First-principles data

| compound | space group | case | theory | remark | result |
|---|---|---|---|---|---|
| Mn<sub>2</sub>IrAu | No. 123 | - | PBEsol | not the ground state; without LO-TO splitting | highest optical phonon frequency at Γ 256 cm⁻¹ |
| ZrRuP(010) surface | No. 62 | film thickness 3.9 Å | PBE | - | work function 4.1 eV |
| NbSiC2 | R3m | - | r2SCAN+rVV10 | - | average DOS within approximately ±0.2 eV of the Fermi level 0.444 states/eV per atom; mean carrier speed at the Fermi energy 3.412 10⁵ m/s |
| ordered In<sub>0.5</sub>GaAl<sub>0.5</sub>O<sub>3</sub> | No. 146 | - | PBE0 | - | theoretical E<sub>gap</sub> 5.5 eV |